First-principles data

crystal; space group; functional; spectral width of the hyperbolic regime [eV]; mean imaginary dielectric constant ε₂ due to interband transitions at wavelengths of 800 to 2500 nm
YCuGa2; R-3m; r²SCAN; 0.00; 20
Hf3Mo2Pd; Cmmm; r²SCAN; 0.00; 41
CaFe3Si2; P6/mmm; r²SCAN; 0.00; 40
La3Rh7Pd2; R-3m; r²SCAN; 0.00; 54
Y2Rh2ZnAl; Ibam; r²SCAN; 0.00; 43
Y5CuAg4; P4/mmm; r²SCAN; 0.00; 29
Y2Ga; I4/mcm; r²SCAN; 0.00; 25
ScSi3; Cmcm; r²SCAN; 0.00; 31
Mg2Rh3Ge; Cmmm; r²SCAN; 0.00; 26
Au3In2Sb; Cmcm; r²SCAN; 0.00; 62
La3IrZn; Fmmm; r²SCAN; 0.00; 49
Nb2CrRh; P4/mmm; r²SCAN; 0.00; 49
Y3MgAu4; R-3m; r²SCAN; 0.00; 39
SrScMg2; P4/mmm; r²SCAN; 0.00; 27
YTe2S; Cmcm; r2SCAN+rVV10; 2.21; 9.6
BaPdGe3; Cmcm; r²SCAN; 0.00; 34
YCdZn; P-62m; r²SCAN; 0.00; 26
NiIr4In5; P4/mmm; r²SCAN; 0.00; 25
AgPd6Se8; R-3; r²SCAN; 0.00; 29
Sc3Se2S2; C2/m; r²SCAN; 0.00; 3.4
TiNi15Si4; P4/mmm; r²SCAN; 0.00; 54
Sr2Pd3PtZn4; P-4m2; r²SCAN; 0.00; 48
Ba2Pd4AuBi3; P-4m2; r2SCAN+rVV10; 0.00; 26
Ca3Mg5Ag; P-62m; r²SCAN; 0.00; 23
Ca3Au2Ge; Cmmm; r²SCAN; 0.00; 30
La8P3SeS4; R-3m; r2SCAN+rVV10; 0.00; 2.3
Th2Zn; I4/mcm; r²SCAN; 0.00; 77
LaRhPd2Al4; R-3m; r²SCAN; 0.00; 36
MgZn2In; P4/mmm; r²SCAN; 0.00; 35
Ca2CuAg; Amm2; r²SCAN; 0.00; 26
BaNi2Zn; R-3m; r²SCAN; 0.07; 18
LaCuSi2; Cmcm; r²SCAN; 0.00; 36